Calculated properties

According to HSEsol, Sr substituting for K (8-fold site) in K3ZnF6 [I4/m] (1 in 9) has a density of electronic states g(E) within roughly 0.4 eV on either side of the Fermi level of 0.362 states/eV per atom.